formula  space group  system  theory  remark  result
bare w-ZnO(10$\bar{1}$0)  -  surface O atom (bonded to 3 Zn, and to Sn of the adsorbate; 0.2 Å above the adsorbate-free surface's top heavy atom) beside the adsorbed product of the step Sn(NMe2)4 → Sn(NMe2)3* + NMe2*, adsorbed at an areal density of 0.75/nm²  r2SCAN on r2SCAN+rVV10 geometries  the product may have lower forms  ground-state q$_{Bader}$(O) -1.28 e; atoms-in-molecules (AIM) charge on O with the core vacancy present and its charge counted -0.82 e
bare monoclinic HfO2(001)  -  surface O atom (bonded to 4 Hf; 2.8 Å below the adsorbate-free surface's top heavy atom) beside reacted SiH(NMe2)3 (split into C4H13N2Si (on Hf and O) and C2H6N (on Hf)), coverage 0.95 per nm²  r2SCAN on r2SCAN+rVV10 geometries  the surface is metastable, as it has a lower form; other products may be lower  ground-state q$_{Bader}$(O) -1.35 e; atoms-in-molecules (AIM) charge on O with the core vacancy present and its charge counted -0.82 e
ordered Hf$_{0.5}$Zr$_{0.5}$O$_2$  No. 7  Y substituting for Zr adjacent to Y substituting for Zr (YZr–YZr), polar orthorhombic phase, alternating Hf/Zr (001) layers, charge state 0  r²SCAN  -  2-atom average of the O net atomic charge (Bader) at 3.1 Å from the defect center -1.35 e; Bader atomic charge at a single O site (distance to defect centre: 3.3 Å) -1.30 e; Bader atomic charge at a single O site (distance to defect centre: 3.7 Å) -1.34 e; Bader atomic charge at a single O site (distance to defect centre: 3.9 Å) -1.35 e; 3-atom average of the O net atomic charge (Bader) at 4.0 Å from the defect center -1.35 e; Bader atomic charge at a single O site (distance to defect centre: 4.2 Å) -0.72 e
OH-terminated m-ZrO$_2$($\bar{1}$11) (4.5 bridging OH nm⁻²)  -  surface O atom (bonded to 3 Zr, and to Zr of the adsorbate; 0.9 Å below the adsorbate-free surface's top heavy atom) beside the adsorbed product of the step O-Zr(C5H5)(NMe2)2* → O-Zr(C5H5)(NMeCH2)* + HNMe2 (earlier: ZrCp(NMe2)3 binds at O-H and loses NMe2 as HNMe2), adsorbed at an areal density of 0.75/nm²  r2SCAN on r2SCAN+rVV10 geometries  the product may have lower forms  ground-state q$_{Bader}$(O) -1.36 e; atoms-in-molecules (AIM) charge on O with the core vacancy present and its charge counted -0.85 e
low-cristobalite SiO$_2$ (101) facet terminated by single silanols at 4.9/nm²  -  surface O atom (bonded to H and Si, and to Zr of the adsorbate; 0.1 Å above the adsorbate-free surface's top heavy atom) beside the adsorbed product of the step O-Zr(NMe2)3* + H → O-Zr(NMe2)2(NMeCH2)* + H2 (earlier: Zr(NMe2)4 binds at O-H and loses NMe2 as HNMe2), adsorbed at an areal density of 0.61/nm²  r2SCAN on r2SCAN+rVV10 geometries  the product may have lower forms  ground-state q$_{Bader}$(O) -1.47 e; atoms-in-molecules (AIM) charge on O with the core vacancy present and its charge counted -1.06 e
alpha-aluminum(III) oxide  No. 167  La substituting for Al adjacent to the O self-interstitial (La$_{Al}$–O$_{i}$), charge 0, atom: O with 1 O at 1.44 Å, 2 Al at 1.83 to 1.97 Å and 1 La at 2.51 Å, bonded to the defect's own O  r²SCAN  -  O Bader charge q (ground state) -0.90 e; Δq$_{Bader}$(O) relative to the pristine bulk 0.77 e
bare Si(111), with adatoms and rest atoms (2×2)  -  O atom (bonded to H and C, and to Si of the surface) of intact adsorbed MeOH, adsorbed at an areal density of 0.65/nm²  r2SCAN on r2SCAN+rVV10 geometries  the real surface's full reconstruction is left out  ground-state q$_{Bader}$(O) -1.27 e
monoclinic HfO$_2$(001) sandwiched between Ti$_3$AlC(001) electrodes  -  O atom (bonded to 1 Si at 1.67 Å and 2 Hf at 2.13 to 2.24 Å; bonded to the added Si; 4.4 Å into the monoclinic HfO2(001) from the electrode's outer plane) at Si on Hf's site (2.9 Å into the monoclinic HfO2(001) from the electrode's outer plane) in a stack  r²SCAN  one small model of the interface; the stack's own moments are left out  q$_{Bader}$(O) in the ground state -1.54 e; occupancy gain of the atom carrying the core hole (states within about ±1 eV of E$_F$) 0.00
cubic scandium sesquioxide  No. 206  F substituting for O adjacent to F substituting for O (FO–FO), q = -2  r²SCAN  leaves out electrons in basins with no nucleus  Bader atomic charge at a single O site (distance to defect centre: 2.9 Å) -1.35 e; Bader atomic charge at a single O site (distance to defect centre: 3.0 Å) -1.39 e; Bader atomic charge at a single Sc site (distance to defect centre: 3.1 Å) 1.83 e; Bader atomic charge at a single O site (distance to defect centre: 3.2 Å) -1.40 e; Bader atomic charge at a single Sc site (distance to defect centre: 3.6 Å) 2.08 e; Bader atomic charge at a single Sc site (distance to defect centre: 3.9 Å) 1.40 e
SrO  Fm-3m  -  r²SCAN  -  net Bader charge of O on the site with 6 Sr nearest neighbors -1.52 e; net Bader charge of Sr on the site with 6 O nearest neighbors 1.52 e
wurtzite beryllium monoxide  -  B substituting for Be adjacent to Li substituting for Be (BBe–LiBe), q = 0  r²SCAN  -  2-atom average of the O net atomic charge (Bader) at 3.0 Å from the defect center -1.71 e; Bader atomic charge at a single Be site (distance to defect centre: 3.0 Å) 1.72 e; 3-atom average of the Be net atomic charge (Bader) at 3.6 Å from the defect center 1.72 e; Bader atomic charge at a single Be site (distance to defect centre: 4.0 Å) 1.72 e
hexagonal lanthanum sesquioxide  -  Al substituting for La adjacent to Ge substituting for La (AlLa–GeLa), q = -1  r²SCAN  -  Bader atomic charge at a single O site (distance to defect centre: 0.9 Å) -1.49 e; Bader atomic charge at a single O site (distance to defect centre: 2.1 Å) -1.52 e; 2-atom average of the O net atomic charge (Bader) at 2.5 Å from the defect center -1.37 e; 2-atom average of the O net atomic charge (Bader) at 2.9 Å from the defect center -1.53 e; 2-atom average of the La net atomic charge (Bader) at 3.2 Å from the defect center 2.10 e; Bader atomic charge at a single O site (distance to defect centre: 3.5 Å) -1.40 e
Ru(0001) with one hcp-bound O atom per four top-layer Ru atoms (2×2 periodicity)  -  O atom (bonded to H and Si, and to Ru of the surface; donating an H bond to O) of intact adsorbed SiMe3(OH), adsorbed at an areal density of 0.99/nm²  r2SCAN on r2SCAN+rVV10 geometries  -  ground-state q$_{Bader}$(O) -1.43 e; atoms-in-molecules (AIM) charge on O with the core vacancy present and its charge counted -0.93 e; core-hole-induced increase in the adsorbate's Bader electron count (overestimates CT) 0.29
an extra O atom in amorphous Ta50C25N25  -  in one cell, at the most stable site, with nearby atoms Ta 1.99, Ta 2.01, Ta 2.21 Å away  r²SCAN  a most stable site has a host atom moved to another place, and a lower one may have been missed; a learned potential made the glass  Bader charge on O -1.23 e; approximate partial volume of O 9.4 Å3; Δr$_{max}$ over all host atoms (found for Ta) 2.00 angstrom
β-gallium sesquioxide  No. 12  Zr substituting for Ga adjacent to a H interstitial defect (Zr$_{Ga}$–H$_{i}$), 0 charge state, on the gallium site with 6 oxygen neighbors between 1.94 and 2.07 Å  r²SCAN  -  2-atom average of the O net atomic charge (Bader) at 3.1 Å from the defect center -1.33 e; 2-atom average of the O net atomic charge (Bader) at 3.5 Å from the defect center -1.30 e; 2-atom average of the Ga net atomic charge (Bader) at 3.5 Å from the defect center 2.00 e; Bader atomic charge at a single Ga site (distance to defect centre: 3.8 Å) 1.91 e; Bader atomic charge at a single Ga site (distance to defect centre: 3.9 Å) 2.00 e; Bader atomic charge at a single Ga site (distance to defect centre: 4.2 Å) 1.99 e
MgO  Fm-3m  Na on Mg's site next to a vacancy of O, charge -1, atom: O with 5 Mg at 2.01 to 2.09 Å and 1 Na at 2.24 Å, 2.2 Å from the defect  r²SCAN  leaves out electrons in basins with no nucleus  O Bader charge q (ground state) -1.66 e; Δq$_{Bader}$(O) relative to the pristine bulk 0.01 e